Relaxed structures from a DFT study of interstitial H at the As core of the Frank partial of vacancy type in GaAs (F-43m)

They can include metastable forms and reference structures, such as a clean host or a free molecule. Learned potentials proposed many of the starting structures, and made any amorphous part.

The defect in the dipole's cell (As308Ga308H, charge +1), relaxed in r2SCAN:
617
Lattice="21.3215 -21.2769 -1.8854 20.0624 21.2769 1.9412 0 0 16.0337" pbc="T T T"
Ga 26.283 -11.036 0.032
As 26.29 -8.58 0.034
Ga 28.535 -7.609 0.012
As 33.068 -7.447 0.036
Ga 7.864 -6.65 0.044
As 28.511 -5.202 0.024
Ga 24.01 -4.543 0.04
As 7.912 -4.179 0.033
Ga 30.556 -3.879 0.036
Ga 10.276 -3.639 -0.035
Ga 3.353 -2.957 0.03
As 24.104 -2.11 0.037
Ga 29.544 -1.697 0.038
Ga 26.368 -1.224 0.021
As 3.496 -0.47 0.042
As 37.71 -0.354 0.05
As 19.107 -18.343 0.091
Ga 21.493 -17.578 0.093
As 21.581 -15.116 0.073
Ga 23.935 -14.335 0.062
Ga 16.945 -14.103 0.077
As 23.966 -11.873 0.051
As 17.001 -11.638 0.069
Ga 19.345 -10.95 0.064
Ga 12.43 -10.409 0.077
As 19.379 -8.5 0.06
As 12.446 -7.954 0.088
Ga 21.701 -7.754 0.052
Ga 14.815 -7.399 0.057
Ga 35.274 -6.256 0.055
As 21.71 -5.309 0.051
As 14.85 -4.967 0.058
Ga 17.196 -4.336 0.063
As 35.28 -3.732 0.052
Ga 37.639 -2.85 0.057
As 17.251 -1.916 0.081
Ga 19.566 -1.176 0.064
Ga 12.691 -0.635 0.096
Ga 14.952 2.092 0.213
As 12.581 1.709 0.854
Ga 9.453 7.602 1.809
As 7.354 6.194 1.949
As 14.096 7.671 1.93
As 9.523 10.052 1.888
Ga 11.683 11.346 1.919
Ga 27.448 -14.282 2.043
As 27.468 -11.782 2.045
Ga 29.676 -10.609 2.028
As 29.757 -8.15 2.037
Ga 25.149 -7.765 2.041
Ga 31.892 -6.777 2.045
As 25.152 -5.315 2.042
Ga 27.41 -4.384 2.028
As 31.888 -4.269 2.043
As 4.503 -3.837 2.033
Ga 6.891 -3.176 2.036
Ga 34.056 -2.932 2.049
As 27.729 -1.954 2.031
Ga 22.999 -1.249 2.046
As 7.167 -0.66 2.027
As 34.066 -0.305 2.041
Ga 4.807 0.316 2.022
Ga 31.874 0.994 2.03
As 22.99 1.178 2.043
Ga 25.299 1.953 2.032
As 4.962 2.82 2.015
As 32.157 3.476 2.021
Ga 7.356 3.617 2.034
Ga 34.541 4.03 2.024
As 25.302 4.36 2.022
As 18.536 4.526 2.04
Ga 27.647 4.926 2.02
Ga 20.828 5.306 2.023
As 34.651 6.516 2.013
As 27.725 7.359 2.005
As 20.847 7.744 1.994
Ga 30.103 7.861 2.008
Ga 23.163 8.48 1.997
Ga 16.347 8.593 1.968
As 30.124 10.318 1.999
As 23.188 10.923 1.983
As 16.31 11.032 1.953
Ga 25.528 11.601 1.989
Ga 18.617 11.87 1.966
As 25.561 14.049 1.979
As 18.638 14.325 1.957
Ga 20.979 15.105 1.967
As 21.045 17.565 1.96
As 22.677 -18.407 2.104
Ga 17.938 -17.491 2.094
As 25.112 -15.144 2.071
As 18.061 -15.013 2.081
Ga 20.421 -14.277 2.078
As 20.478 -11.814 2.068
As 13.547 -11.339 2.07
Ga 22.812 -11.044 2.058
Ga 15.899 -10.72 2.073
As 22.84 -8.586 2.054
As 15.924 -8.27 2.073
As 8.958 -7.571 2.055
Ga 18.271 -7.626 2.065
Ga 11.308 -6.974 2.062
As 18.298 -5.189 2.067
As 11.323 -4.488 2.067
Ga 20.611 -4.456 2.058
Ga 13.731 -4.132 2.062
As 20.692 -2.019 2.058
As 13.715 -1.733 2.065
Ga 16.093 -1.089 2.072
Ga 38.95 0.455 2.052
As 16.261 1.306 2.08
Ga 18.53 2.097 2.054
Ga 14.001 5.286 2.136
As 11.583 4.78 2.626
As 12.727 1.53 3.335
As 10.837 6.923 3.684
Ga 12.903 8.294 3.917
As 12.891 10.722 3.929
As 15.149 14.253 3.946
As 17.503 17.6 3.95
As 19.969 20.877 3.949
As 26.28 -8.577 4.049
As 12.449 -7.941 4.043
Ga 28.51 -7.577 4.034
As 33.074 -7.464 4.046
As 28.497 -5.18 4.041
Ga 24.014 -4.545 4.049
Ga 30.553 -3.876 4.045
Ga 3.352 -2.961 4.029
Ga 29.542 -1.694 4.018
Ga 26.37 -1.228 4.046
As 3.5 -0.476 4.002
Ga 1.16 0.397 3.997
As 30.535 0.501 4.039
Ga 35.359 0.515 4.037
As 26.399 1.152 4.045
Ga 21.862 2.02 4.046
Ga 15.047 2.119 4.002
As 35.618 3.047 4.032
Ga 3.742 3.656 4.001
As 28.737 4.118 4.043
As 21.914 4.453 4.034
Ga 31.124 4.478 4.038
Ga 24.223 5.193 4.041
Ga 17.442 5.354 4.046
As 31.211 6.936 4.018
Ga 33.575 7.478 4.02
As 24.273 7.622 4.002
As 17.443 7.784 3.99
Ga 26.613 8.274 3.988
Ga 19.741 8.59 4
As 26.642 10.708 3.987
As 19.75 11.037 3.977
Ga 29.016 11.245 4
Ga 15.134 11.778 3.956
Ga 22.078 11.797 3.985
As 22.12 14.254 3.974
Ga 24.473 14.966 3.984
Ga 17.468 15.132 3.958
Ga 19.871 18.4 3.958
As 19.106 -18.344 4.103
Ga 21.491 -17.582 4.109
As 21.577 -15.119 4.087
Ga 23.93 -14.339 4.078
Ga 16.943 -14.109 4.083
As 23.958 -11.875 4.066
As 17.001 -11.644 4.074
Ga 19.346 -10.952 4.073
Ga 26.269 -11.036 4.05
Ga 12.437 -10.396 4.059
As 19.381 -8.502 4.068
Ga 21.703 -7.756 4.06
Ga 14.813 -7.376 4.081
Ga 7.859 -6.641 4.059
Ga 35.276 -6.26 4.06
As 21.713 -5.311 4.059
As 14.84 -4.937 4.089
Ga 17.191 -4.33 4.071
As 7.9 -4.165 4.064
As 35.28 -3.735 4.051
Ga 37.638 -2.849 4.064
As 24.106 -2.112 4.052
As 17.251 -1.91 4.06
Ga 19.564 -1.168 4.051
Ga 12.697 -0.782 4.094
As 37.709 -0.353 4.054
Ga 8.241 0.104 4.149
As 19.561 1.263 4.085
As 8.536 2.611 4.055
As 15.177 4.509 4.084
Ga 10.268 -3.645 4.171
Ga 10.995 3.086 4.277
As 10.351 -1.219 4.805
Ga 28.613 1.828 4.8
Ga 9.541 7.344 5.804
As 9.593 9.887 5.84
As 7.339 6.153 5.907
As 13.996 7.522 5.943
Ga 11.684 11.319 5.931
As 27.485 -11.801 6.041
Ga 29.71 -10.66 5.966
As 29.772 -8.184 6.009
Ga 31.891 -6.777 6.041
Ga 27.409 -4.375 6.049
As 31.889 -4.266 6.048
As 4.467 -3.851 6.042
As 27.746 -1.948 6.048
As 34.126 -0.336 6.05
Ga 4.662 0.338 6.032
Ga 31.934 0.872 6.04
As 22.943 1.168 6.047
Ga 25.223 1.914 6.038
As 4.946 2.822 6.003
As 32.154 3.412 6.03
Ga 7.361 3.608 6.025
Ga 34.527 4.02 6.035
As 25.342 4.342 6.027
Ga 27.673 5.061 6.025
Ga 20.814 5.295 6.041
As 34.649 6.508 6.026
As 27.711 7.458 6.013
As 20.861 7.736 6
Ga 30.107 7.881 6.016
Ga 16.253 8.519 5.984
Ga 23.173 8.483 6.004
As 30.133 10.334 6.007
As 23.19 10.923 5.991
As 16.283 10.981 5.964
Ga 25.535 11.584 5.997
Ga 18.594 11.845 5.977
As 25.563 14.038 5.991
As 18.627 14.307 5.965
Ga 20.97 15.096 5.974
As 21.042 17.559 5.963
As 22.69 -18.406 6.117
Ga 17.935 -17.49 6.104
As 25.131 -15.146 6.079
As 18.059 -15.011 6.091
Ga 20.417 -14.276 6.088
Ga 27.483 -14.306 6.052
As 20.476 -11.813 6.078
As 13.537 -11.318 6.077
Ga 22.808 -11.041 6.07
Ga 15.897 -10.733 6.078
As 22.839 -8.583 6.065
As 15.925 -8.288 6.072
Ga 25.147 -7.76 6.055
As 8.974 -7.576 6.061
Ga 18.268 -7.63 6.072
Ga 11.358 -7.096 6.074
As 25.151 -5.31 6.055
As 18.292 -5.194 6.073
As 11.41 -4.665 6.078
Ga 20.605 -4.461 6.063
Ga 13.741 -4.006 6.086
Ga 6.833 -3.172 6.065
Ga 34.071 -2.948 6.056
As 20.662 -2.026 6.063
As 13.852 -1.553 6.111
Ga 22.974 -1.259 6.053
Ga 16.205 -1.035 6.076
As 6.921 -0.639 6.085
Ga 38.958 0.452 6.06
As 16.051 1.369 6.114
Ga 18.389 2.111 6.07
As 18.512 4.537 6.068
Ga 13.902 5.074 6.073
As 12.115 3.418 6.394
As 10.383 -1.191 7.333
Ga 28.613 1.83 7.274
As 10.703 6.859 7.843
Ga 12.831 8.204 7.938
As 12.874 10.664 7.938
Ga 26.284 -11.037 8.049
Ga 28.537 -7.612 8.028
As 28.513 -5.204 8.041
As 7.915 -4.175 8.047
Ga 10.278 -3.624 7.98
Ga 3.352 -2.958 8.048
Ga 26.364 -1.222 8.039
Ga 8.335 0.2 7.96
Ga 1.158 0.398 8.037
As 30.533 0.501 8.039
As 26.398 1.157 8.033
As 19.566 1.259 8.044
As 8.582 2.822 8.044
As 35.617 3.044 8.04
Ga 3.764 3.655 8.008
As 28.735 4.124 8.012
As 21.925 4.451 8.038
Ga 31.125 4.479 8.018
Ga 24.23 5.192 8.015
As 31.211 6.937 8.018
Ga 33.571 7.493 8.024
As 24.271 7.622 8.014
As 17.451 7.783 7.983
Ga 26.612 8.273 8.034
Ga 19.747 8.587 7.993
As 26.64 10.706 8.013
As 19.751 11.033 7.982
Ga 29.012 11.244 8.01
Ga 15.111 11.76 7.959
Ga 22.076 11.793 7.991
As 15.142 14.245 7.953
As 22.111 14.247 7.981
Ga 24.46 14.956 7.988
Ga 17.464 15.128 7.965
As 17.504 17.6 7.957
Ga 19.877 18.402 7.966
As 19.993 20.88 7.958
As 19.107 -18.343 8.11
Ga 21.493 -17.579 8.114
As 21.582 -15.116 8.092
Ga 23.937 -14.335 8.081
Ga 16.945 -14.103 8.094
As 23.967 -11.873 8.069
As 17 -11.637 8.086
Ga 19.345 -10.949 8.082
Ga 12.43 -10.407 8.093
As 26.291 -8.581 8.052
As 19.379 -8.499 8.078
As 12.446 -7.951 8.103
Ga 21.7 -7.753 8.069
As 33.07 -7.453 8.051
Ga 14.813 -7.393 8.068
Ga 7.866 -6.646 8.059
Ga 35.274 -6.259 8.069
As 21.708 -5.308 8.068
As 14.847 -4.959 8.062
Ga 24.009 -4.542 8.058
Ga 17.192 -4.33 8.077
Ga 30.556 -3.878 8.053
As 35.281 -3.734 8.068
Ga 37.639 -2.85 8.073
As 24.102 -2.108 8.055
As 17.245 -1.909 8.095
Ga 29.543 -1.696 8.058
Ga 19.561 -1.173 8.079
Ga 12.704 -0.604 8.091
As 3.495 -0.472 8.06
As 37.711 -0.355 8.067
Ga 35.36 0.513 8.062
Ga 21.866 2.017 8.051
Ga 10.709 4.356 8.148
As 15.119 4.519 8.113
Ga 17.395 5.355 8.076
Ga 14.964 2.115 8.22
As 12.609 1.73 8.867
Ga 9.461 7.568 9.796
As 14.096 7.656 9.941
As 9.533 10.027 9.897
Ga 11.685 11.338 9.931
Ga 29.683 -10.621 10.034
Ga 27.41 -4.384 10.044
As 4.503 -3.837 10.049
Ga 6.892 -3.176 10.048
As 27.728 -1.954 10.047
As 7.17 -0.661 10.034
Ga 4.81 0.315 10.037
Ga 31.875 0.994 10.047
Ga 25.296 1.954 10.048
As 4.969 2.817 10.029
As 32.157 3.476 10.038
Ga 7.368 3.611 10.028
Ga 34.541 4.03 10.041
As 25.301 4.361 10.04
Ga 27.647 4.926 10.037
Ga 20.834 5.307 10.04
As 7.353 6.185 9.958
As 34.651 6.516 10.03
As 27.725 7.36 10.022
As 20.848 7.745 10.01
Ga 30.104 7.862 10.025
Ga 23.163 8.482 10.014
Ga 16.342 8.589 9.98
As 30.124 10.319 10.016
As 23.189 10.924 10
As 16.308 11.029 9.968
Ga 25.529 11.603 10.006
Ga 18.615 11.869 9.982
As 25.563 14.051 9.995
As 18.637 14.323 9.973
Ga 20.978 15.105 9.984
As 21.044 17.564 9.976
As 22.685 -18.406 10.122
Ga 17.937 -17.491 10.112
As 25.119 -15.146 10.088
As 18.062 -15.012 10.098
Ga 20.421 -14.277 10.096
Ga 27.458 -14.285 10.057
As 20.478 -11.814 10.085
As 27.473 -11.786 10.061
As 13.547 -11.338 10.086
Ga 22.812 -11.043 10.075
Ga 15.898 -10.717 10.088
As 22.84 -8.586 10.07
As 15.922 -8.266 10.086
As 29.761 -8.159 10.051
Ga 25.149 -7.765 10.058
As 8.958 -7.571 10.071
Ga 18.269 -7.624 10.081
Ga 11.308 -6.972 10.078
Ga 31.893 -6.78 10.058
As 25.151 -5.314 10.058
As 18.294 -5.186 10.082
As 11.324 -4.487 10.08
Ga 20.608 -4.454 10.074
As 31.89 -4.272 10.058
Ga 13.734 -4.133 10.071
Ga 34.056 -2.933 10.065
As 20.688 -2.016 10.074
As 13.711 -1.737 10.069
Ga 22.995 -1.248 10.063
Ga 16.087 -1.085 10.091
As 34.066 -0.306 10.058
Ga 38.951 0.455 10.07
As 22.987 1.18 10.059
As 16.265 1.31 10.095
Ga 18.532 2.095 10.073
As 18.545 4.525 10.054
Ga 13.991 5.264 10.129
As 11.572 4.741 10.538
As 12.799 1.435 11.386
As 10.834 6.892 11.678
Ga 12.894 8.281 11.917
As 12.889 10.714 11.943
Ga 28.512 -7.579 12.045
Ga 3.354 -2.96 12.046
Ga 29.543 -1.695 12.028
As 3.504 -0.475 12.019
Ga 1.163 0.398 12.014
Ga 15.075 2.107 12.04
As 35.617 3.047 12.049
Ga 3.754 3.655 12.017
As 31.211 6.936 12.034
Ga 33.575 7.479 12.036
As 24.272 7.622 12.019
As 17.441 7.786 12.006
Ga 26.613 8.274 12.005
Ga 19.741 8.59 12.015
As 26.642 10.708 12.004
As 19.75 11.037 11.993
Ga 29.016 11.245 12.017
Ga 15.131 11.777 11.969
Ga 22.078 11.798 12.001
As 15.148 14.253 11.961
As 22.12 14.254 11.99
Ga 24.474 14.966 12
Ga 17.468 15.131 11.974
As 17.503 17.6 11.966
Ga 19.872 18.4 11.976
As 19.97 20.877 11.967
As 19.108 -18.344 12.119
Ga 21.494 -17.582 12.124
As 21.58 -15.119 12.103
Ga 23.934 -14.339 12.094
Ga 16.943 -14.107 12.099
As 23.96 -11.875 12.081
As 17 -11.642 12.09
Ga 19.345 -10.951 12.088
Ga 26.272 -11.037 12.065
Ga 12.436 -10.397 12.076
As 26.282 -8.578 12.065
As 19.38 -8.501 12.084
As 12.448 -7.942 12.059
Ga 21.702 -7.755 12.076
As 33.075 -7.461 12.062
Ga 14.813 -7.377 12.097
Ga 7.857 -6.645 12.075
Ga 35.277 -6.259 12.076
As 21.712 -5.31 12.075
As 28.499 -5.182 12.055
As 14.839 -4.938 12.104
Ga 24.013 -4.545 12.065
Ga 17.19 -4.331 12.089
As 7.897 -4.171 12.078
Ga 30.554 -3.876 12.058
As 35.281 -3.734 12.068
Ga 37.639 -2.849 12.081
As 24.104 -2.111 12.068
As 17.248 -1.91 12.076
Ga 19.562 -1.168 12.069
Ga 26.369 -1.229 12.062
Ga 12.706 -0.846 12.14
As 37.709 -0.353 12.071
As 30.535 0.501 12.055
Ga 35.359 0.515 12.054
As 26.398 1.151 12.062
As 19.562 1.263 12.105
Ga 21.863 2.019 12.065
As 8.551 2.588 12.057
Ga 11.035 2.941 12.116
As 28.736 4.117 12.06
As 15.186 4.501 12.081
As 21.915 4.453 12.053
Ga 31.124 4.478 12.055
Ga 24.223 5.193 12.06
Ga 17.45 5.354 12.056
Ga 10.266 -3.661 12.187
Ga 8.237 0.087 12.161
As 10.348 -1.239 12.826
Ga 28.613 1.828 12.816
H 11.102 5.25 13.635
Ga 9.552 7.366 13.841
As 7.355 6.158 13.926
As 9.596 9.898 13.862
Ga 11.69 11.323 13.947
Ga 29.706 -10.652 13.985
As 29.77 -8.178 14.025
Ga 4.666 0.339 14.049
As 4.969 2.823 14.019
As 32.154 3.412 14.047
Ga 7.394 3.615 14.04
As 25.343 4.342 14.045
Ga 27.673 5.061 14.042
As 34.649 6.509 14.043
As 27.711 7.458 14.029
As 14.009 7.588 13.968
As 20.858 7.736 14.016
Ga 30.107 7.881 14.032
Ga 23.172 8.482 14.021
Ga 16.273 8.55 14.002
As 30.132 10.334 14.024
As 23.189 10.922 14.007
As 16.29 11.002 13.982
Ga 25.533 11.582 14.014
Ga 18.602 11.855 13.994
As 25.56 14.035 14.007
As 18.631 14.314 13.982
Ga 20.973 15.099 13.99
As 21.044 17.561 13.98
As 22.695 -18.405 14.131
Ga 17.935 -17.49 14.119
As 25.135 -15.145 14.095
As 18.058 -15.01 14.106
Ga 20.417 -14.276 14.103
Ga 27.488 -14.306 14.072
As 20.476 -11.813 14.094
As 27.486 -11.8 14.057
As 13.536 -11.318 14.094
Ga 22.809 -11.041 14.085
Ga 15.897 -10.733 14.094
As 22.839 -8.583 14.081
As 15.924 -8.288 14.09
Ga 25.147 -7.76 14.069
As 8.972 -7.579 14.077
Ga 18.268 -7.631 14.089
Ga 11.357 -7.104 14.091
Ga 31.891 -6.776 14.058
As 25.152 -5.31 14.07
As 18.292 -5.196 14.089
As 11.41 -4.675 14.096
Ga 20.605 -4.462 14.08
Ga 27.41 -4.376 14.063
As 31.888 -4.265 14.064
Ga 13.746 -4.029 14.114
As 4.467 -3.853 14.059
Ga 6.834 -3.18 14.082
Ga 34.071 -2.948 14.073
As 20.663 -2.027 14.08
As 27.746 -1.949 14.062
Ga 22.975 -1.26 14.07
Ga 16.206 -1.047 14.098
As 6.922 -0.646 14.103
As 34.126 -0.336 14.066
Ga 38.959 0.453 14.077
Ga 31.933 0.872 14.056
As 22.945 1.167 14.065
As 16.061 1.359 14.15
Ga 25.224 1.913 14.055
Ga 18.397 2.111 14.095
Ga 34.526 4.021 14.052
As 18.509 4.536 14.085
Ga 14.038 5.171 14.089
Ga 20.813 5.295 14.059
As 13.858 -1.583 14.157
As 11.824 4.034 14.184
Ga 28.613 1.83 15.289
As 10.377 -1.208 15.353
As 10.697 6.872 15.912
Ga 8.332 0.177 15.988
Ga 3.771 3.656 16.021
As 28.736 4.123 16.029
Ga 31.125 4.479 16.035
Ga 24.229 5.192 16.032
As 31.211 6.937 16.035
Ga 33.571 7.493 16.041
As 24.27 7.621 16.031
As 17.447 7.781 16.002
Ga 12.816 8.219 15.973
Ga 19.746 8.584 16.011
As 12.874 10.676 15.96
As 26.638 10.704 16.03
As 19.75 11.031 16
Ga 29.01 11.242 16.027
Ga 15.114 11.766 15.979
Ga 22.075 11.791 16.009
As 15.142 14.249 15.972
As 22.11 14.246 15.998
Ga 24.46 14.954 16.005
Ga 17.465 15.131 15.983
As 17.505 17.602 15.974
Ga 19.878 18.403 15.983
As 19.994 20.881 15.974
Ga 1.159 0.399 16.052
As 30.533 0.501 16.055
Ga 35.36 0.514 16.079
As 26.399 1.156 16.05
As 19.571 1.256 16.066
Ga 21.87 2.016 16.07
As 8.574 2.808 16.086
As 35.617 3.044 16.056
As 15.105 4.498 16.147
As 21.924 4.45 16.056
Ga 17.389 5.35 16.092
Ga 26.611 8.271 16.051
Ga 10.667 4.318 16.357
